[MS-PBEl] V2InC (P6_3/mmc): DOS within ~0.2 eV of EF = 0.642 states/eV per atom